Computed values

Within r2SCAN+rVV10, GeAs<sub>4</sub>STe<sub>6</sub> (P-3m1, no. 164) ((0001) biaxial strain, ε = +1.5%) is found to have a strain energy of 3.755 meV atom⁻¹ and a mean in-plane stress σ<sub>∥</sub> (positive = tensile) of 1.461 GPa.